According to r2SCAN, IrSnAlO6 in P-31c has an E_f of -1.8 eV atom⁻¹. At the r²SCAN+rVV10 level, BaSrCaBr6 in P-31c shows an average volume per atom of 38 Å³/atom. According to r2SCAN, Ga3RhRu2Sc3 in P-62m has an unscreened Drude plasma energy of 3.19 eV, an energy of the lowest plasmon mode of 14.89 eV, an α_s (opaque sample) of 42 %, a T_lum (film thickness 10 nm) of 26 %, a hyperbolic spectral bandwidth Δ(ħω) of 0.00 eV and a mean imaginary part of the interband dielectric function from 800 to 2500 nm of 47. According to r2SCAN, GaZnNi in Pmmm has a R at λ = 450 nm of 36 %, a R at λ = 550 nm of 39 %, a R at λ = 633 nm of 54 % and a R at λ = 650 nm of 56 %. At the HSE06 level, PuMnBa2S5 in Cmc21 shows a calculated bandgap of 1.3 eV. According to r²SCAN+rVV10, Ga2GeCl8 in C2/m has an electric field gradient (EFG) V_zz at gallium nuclei of -5.02 ×10²¹ V/m², a Ga-site field-gradient asymmetry parameter of 0.28, a magnitude of C_Q(Ga) of 20.7 MHz, a maximum gallium nuclear quadrupole resonance (NQR) frequency of 10.5 MHz, an electric field gradient (EFG) V_zz at germanium nuclei of -2.09 ×10²¹ V/m² and a Ge-site field-gradient asymmetry parameter of 0.03. At the r²SCAN+rVV10 level, C4H6N7NaO2 in P21/c shows a H 1s electron count per atom (filled states) of 0.5 and a DOS-weighted average of E − E_VBM over occupied H 1s states of -6.09 eV. According to r2SCAN, Au2Zn2In in P4/mbm has a volume-normalised absorption cross-section of a small spherical particle in water over 400–700 nm of 7.9 μm²/μm³ and a volume-normalised absorption cross-section of a small spherical particle in water over 700–1350 nm of 2.0 μm²/μm³.